Calculated properties

Q: What does HSE06 give for Ga substituting for Al (next to 9 Al and 3 Cr) in CrAl5 (C2/c) (1 in 30) (remark: doubtful: it includes the strain energy of another functional's geometry)?
A: The substitution energy E$_{sub}$ is 0.29 eV.

Q: What does vdW-DF2 give for H substituting for O in Ba2MgUO6 (Fm-3m) (1 in 18) (remark: doubtful: it includes the strain energy of another functional's geometry)?
A: The substitution energy E$_{sub}$ is 4.14 eV.

Task: estimate the BEEF-vdW result for Al$_{\mathrm{In}}$ (14-fold site) in LaY$_2$In$_3$ (P4/mmm) (substitution level 1/12) (remark: doubtful: it includes the strain energy of another functional's geometry).
Answer: substitution energy E$_{sub}$ 0.21 eV

Task: estimate the SOGGA result for Pt substituting for Rh in Rh2In9 (P21/c) (1 in 8) (remark: doubtful: it includes the strain energy of another functional's geometry).
Answer: substitution energy E$_{sub}$ 0.06 eV

Q: What does PET-OMAD-S (machine-learned potential) give for Ge$_{\mathrm{Si}}$ (next to 5 Ni and 4 Pt) in PtNi$_3$Si$_2$ (P4mm) (substitution level 1/8)?
A: The substitution energy E$_{sub}$ is 0.80 eV.

Q: What does HSE06 give for Cd$_{\mathrm{Mn}}$ in MnBiO$_4$ (Cmmm) (substitution level 1/4) (remark: doubtful: it includes the strain energy of another functional's geometry)?
A: The substitution energy E$_{sub}$ is 2.61 eV.

Task: estimate the HSE06 result for Hf$_{\mathrm{Ca}}$ in CaRuPd$_2$Ga$_4$ (R$\bar{3}$m) (substitution level 1/4).
Answer: substitution energy E$_{sub}$ 0.74 eV

Task: estimate the r²SCAN result for Zn$_{\mathrm{Cu}}$ (next to 8 Cu and 4 Pt) in Pt$_2$AuCu$_5$ (I4/mmm) (substitution level 1/20).
Answer: substitution energy E$_{sub}$ -0.72 eV

Task: estimate the PBEsol result for Sn$_{\mathrm{Zr}}$ in Th3P4-type zirconium(IV) nitride (substitution level 1/12).
Answer: substitution energy E$_{sub}$ 5.64 eV

Task: estimate the PBEsol result for Ba substituting for Sr in SrCoGa5 (P4/mmm) (1 in 4).
Answer: substitution energy E$_{sub}$ 0.76 eV

Q: What does PBEsol give for Si$_{\mathrm{C}}$ in MgHf$_2$C (R$\bar{3}$m) (substitution level 1/13)?
A: The substitution energy E$_{sub}$ is 2.62 eV.

Q: What does MACE-MPA-0 (machine-learned potential) give for Si$_{\mathrm{Sb}}$ (site 3 of 7) in In$_2$Ga$_5$Sb$_7$ (Cm) (substitution level 1/21)?
A: The substitution energy E$_{sub}$ is 0.79 eV.

Task: estimate the r2SCAN+D3(BJ)-ATM result for Bi$_{\mathrm{Sn}}$ in La$_9$AlSn$_2$ (P4/mmm) (substitution level 1/4).
Answer: substitution energy E$_{sub}$ -0.19 eV

Q: What does BEEF-vdW give for W substituting for Ti in TiMo2Si2C5 (R3m) (1 in 4) (remark: doubtful: it includes the strain energy of another functional's geometry)?
A: The substitution energy E$_{sub}$ is 1.12 eV.

Task: estimate the HSE06 result for Sn substituting for As in Ba2As (Pnma) (1 in 8).
Answer: substitution energy E$_{sub}$ 0.81 eV

Task: estimate the r2SCAN+SOC result for Bi$_{\mathrm{Sb}}$ (4-fold site) in Y$_2$Ni$_4$GeSb$_3$ (P$\bar{4}$m2) (substitution level 1/12) (remark: doubtful: it includes the strain energy of another functional's geometry).
Answer: substitution energy E$_{sub}$ 1.16 eV

Task: estimate the AM05 result for Se substituting for S (site 2 of 2) in Sc2S3 (Fddd) (1 in 24) (remark: doubtful: it includes the strain energy of another functional's geometry).
Answer: substitution energy E$_{sub}$ 0.33 eV

Q: What does PBEsol give for Ca$_{\mathrm{Sr}}$ in SrFe$_2$OSe$_2$ (Pmmn) (substitution level 1/4) (remark: not the ground state)?
A: The substitution energy E$_{sub}$ is 0.07 eV.

Task: estimate the r²SCAN result for B$_{\mathrm{N}}$ (next to 2 Nb and 4 Ti) in Ti$_3$Nb$_2$C$_2$N$_3$ (I4/mmm) (substitution level 1/15).
Answer: substitution energy E$_{sub}$ 1.68 eV

Q: What does r²SCAN give for Au$_{\mathrm{Sc}}$ (site 2 of 3) in monoclinic scandium oxide (substitution level 1/12)?
A: The substitution energy E$_{sub}$ is 9.75 eV.

Q: What does SevenNet-l3i5+D3(BJ) (machine-learned potential) give for Ga$_{\mathrm{Pb}}$ in Rb$_4$PbBr$_6$ (R$\bar{3}$c) (substitution level 1/4)?
A: The substitution energy E$_{sub}$ is 0.77 eV.

Task: estimate the PBEsol result for Pb substituting for Pd in B2 PdCu (Pm-3m) (1 in 16).
Answer: substitution energy E$_{sub}$ 0.06 eV

Q: What does HSE06 give for As$_{\mathrm{Ge}}$ (10-fold site) in ordered Hf$_{0.25}$Ti$_{0.75}$Ge$_{0.5}$Si$_{1.5}$ (C2) (substitution level 1/6) (remark: doubtful: it includes the strain energy of another functional's geometry)?
A: The substitution energy E$_{sub}$ is -0.47 eV.

Task: estimate the r2SCAN+D3(BJ) result for Al$_{\mathrm{Se}}$ (site 2 of 2) in selenium dioxide (Pmc2$_1$) (substitution level 1/8) (remark: doubtful: it includes the strain energy of another functional's geometry).
Answer: substitution energy E$_{sub}$ -3.64 eV